Computed values

| formula | method | remark | reaction energy at infinite separation of the adsorbed species [eV] |
|---|---|---|---|
| elementary step *H2O + *O → 2 *OH over Ru(10-11) | optB88-vdW//rev-vdW-DF2 | not checked against measurements | -0.21 |